intermediate of the gas-phase ligand exchange Ta(CH3O)5 + SiH3N(CH3)2 → Ta(N(CH3)2)(CH3O)4 + SiH3OCH3, singlet, with both the old and the new bonds by ωB97X-D3(BJ) => Ta–O distance (bond broken in the reaction) 2.08 Å, Mayer bond order of the Ta–O bond broken in the reaction 0.58, Si–N distance (bond broken in the reaction) 1.85 Å, Mayer bond order of the Si–N bond broken in the reaction 0.79, r(Ta–N) for the bond made in the reaction 2.28 Å, tantalum-nitrogen bond order from Mayer analysis for the bond that the reaction forms 0.45
complex of Ta(CH₃O)₄(CH₃) with Al(CH₃O)(CH₃)₂ formed when Ta(CH₃O)₅ and Al(CH₃)₃ exchange ligands in the gas phase, singlet by ωB97X-D3(BJ) => Ta–O distance (bond broken in the reaction) 2.16 Å, Mayer bond order of the Ta–O bond broken in the reaction 0.47, Al–C distance (bond broken in the reaction) 4.66 Å, Mayer bond order of the Al–C bond broken in the reaction 0.00, r(Ta–C) for the bond made in the reaction 2.19 Å, tantalum-carbon bond order from Mayer analysis for the bond that the reaction forms 1.07
the first transition state in the aqueous cleavage of the Ta-O bond of TaO(OH)2-OTaO(OH)2 (a cluster model of Ta2O5) by H3PO4, 2 further explicit waters, etchant at 1 mol/L, a path on which the metal first binds the new group; at this point: Ta-O forms by B3LYP-D4/C-PCM => Ta-O bond distance (bond to the leaving group) 1.899 Å, magnitude of the imaginary vibrational frequency 57 1/cm, r(Ta–O, forming) 3.102 Å, angle between the forming bond and the leaving-group bond 76 degrees